LDA on r²SCAN+rVV10 geometries gives a wurtzite Al$_{0.67}$Sc$_{0.33}$N(0001) film sandwiched between Ti-terminated TiN(111) electrodes under short-circuit conditions (8 cation planes thick, ordered alloy with zigzag chains of the rarer cation, rock-salt TiN strained to fit the film, single domain, with 1/3 O added for each outermost cation at its top interface, polarized away from the top interface) (remark: not checked against measurements; the electrode is strained by up to 5.6%; an interface reacted; includes any change in the interface's reconstruction) an energy change from the stoichiometric interface (relative to O2 at 0 K, uncorrected) of -4.72 eV per O added.